## OsLiGe4 (#140)
isotropic Eliashberg theory in r2SCAN results
r2SCAN superconducting transition temperature from isotropic Eliashberg theory: 4.4 K

## CoAgBa2N2 (#47), temperature: 300
DFT-HSE06 results
relative contribution of four-phonon processes to the scattering of heat-carrying modes at room temperature, from the Boltzmann transport equation with HSE06: 19.2 %
Λ at κ_cum/κ_L = 0.5 (HSE06 phonon BTE, 300 K): 16.5 nm

## Cu2Mg(PO4)2 (P-1)
r2SCAN+U results
enthalpy of formation: -2.14 eV per atom

## HfB2O5 (#14)
r2SCAN0 results
computed E_g: 7.44 eV

## α-GeSe (Pnma)
vdW-DF-cx results
crystal density: 5.61 g cm⁻³
energy above the lowest-energy combination of other phases: 7 meV per atom
experimental value: density = 5.52 g/cm³ (orthorhombic)

## NdW6Te8 (R-3)
r2SCAN+rVV10 results
cell volume per atom: 25.0 Å^3/atom

## ordered BeSn0.5Si0.5As2(110) slab (#82)
DFT-r2SCAN results
specific surface energy: 0.89 J m-2

## LaAsTe(210) slab (#62)
r2SCAN+rVV10 results
specific surface energy: 0.84 J m-2

## Gd2Mo4O15 (P-1)
r2SCAN+U results
crystal density: 4.88 g cm⁻³
energy above the lowest-energy combination of other phases: 1 meV per atom

## zinc-blende BP
DFT-r2SCAN results
crystal density: 2.98 g cm⁻³
energy above the lowest-energy combination of other phases: -292 meV per atom
energy of cohesion: 5.26 eV per atom
experimental value: density = 2.9693 g/cm³ (zincblende), cohesive energy = 984 kJ/mol (heats of formation)

## Mn3NaS6(0001) slab (#164)
DFT-r2SCAN results
specific surface energy: 0.05 J m-2

## AgOs2Pr5 (#140), gap: HSE06
Meep, on PBEsol results
mask-induced best-focus difference between two pitches: 13.1 nm
dense L/S contrast of the mask: 92.6 %

## InCuSiS4 (#82)
DD-r2SCANH with spin-orbit coupling results
computed E_g: 3.01 eV

## SrTl2 (P63/mmc)
Meep, on r2SCAN results
wire grid polarizer contrast ratio at 365 nm: 21.6 dB
WGP transmittance at 365 nm: 66 %

## BeSnAsP (I212121)
DFT-r2SCAN results
computed smallest direct band-gap energy E_g,dir: 1.18 eV

## Pd3LaSe4(110) slab (#223)
DFT-r2SCAN results
specific surface energy: 0.68 J m-2